{"formula": "Sr2SiS4", "sg": "P21", "xc": "r²SCAN+rVV10", "ΔEf [eV/atom]": -1.8}
{"formula": "ZnPt2Ta", "sg": "P4/mmm", "xc": "DFT (r2SCAN)", "magnetization M [μB/atom]": 0.0}
{"formula": "VGdSrO4", "sg": "I4mm", "xc": "DFT (r2SCAN)", "remark": "the magnetic order is undecided", "largest local moment [μ_B]": 6.83, "magnetisation μ0M [T]": 0.00, "magnitude of the spin polarization at the Fermi level [%]": 0.0}
{"formula": "CoSr2SbO6", "sg": "P-1", "xc": "r²SCAN+U", "volumetric mass density [g/cc]": 6.06, "energy relative to the most stable decomposition products [meV/atom]": -2}
{"formula": "Sn3LiSbTe5", "sg": "R3m", "xc": "r²SCAN+rVV10", "volumetric mass density [g/cc]": 6.10, "energy relative to the most stable decomposition products [meV/atom]": 15, "E_coh [eV/atom]": 3.10}
{"formula": "AgKCs2O2", "sg": "Pnnm", "xc": "hybrid DFT (HSE06)", "calculated band gap Eg [eV]": 3.1}
{"formula": "ZrSnSe3", "sg": "Pnma", "case": "gap: HSE06, wavelength: 589, thickness: 500", "xc": "an independent-particle absorption spectrum (r²SCAN+rVV10, shifted to HSE06's gap)", "calculated optical absorption edge minus bandgap [eV]": 0.21, "refractive index at 589 nm": 3.97, "birefringence Δn at 589 nm": 0.645}
{"formula": "Cd2AgCsP2", "sg": "C2/m", "xc": "hybrid DFT (HSE06)", "calculated minimum direct energy gap [eV]": 0.71}
{"formula": "Pb2ZnWO6", "sg": "Pmn21", "xc": "DFT (r2SCAN)", "volumetric mass density [g/cc]": 9.05, "energy relative to the most stable decomposition products [meV/atom]": 30, "E_coh [eV/atom]": 5.01}
{"formula": "RePb2KO6", "sg": "P21/m", "xc": "DFT (r2SCAN)", "calculated band gap Eg [eV]": 1.4}
{"formula": "Os2La2I", "sg": "P63/mmc", "xc": "DFT-PBE", "volumetric mass density [g/cc]": 8.89, "energy relative to the most stable decomposition products [meV/atom]": -36, "E_coh [eV/atom]": 5.91, "DOS at the Fermi level [per eV per atom]": 1.05}
{"formula": "Al3FeMg2S8", "sg": "Imm2", "xc": "DFT (r2SCAN)", "calculated band gap Eg [eV]": 1.0}